Within r²SCAN, the Σ5 (310) symmetric tilt grain boundary about the [001] axis in L12 Al3Sc, with Ru substituting for Al (segregant areal density 1.89 nm^-2) is found to have a shortest Ru-Al distance of 2.47 Å, a shortest Ru-Sc distance of 3.11 Å and an expansion normal to the boundary, relative to the clean one of -0.09 Å.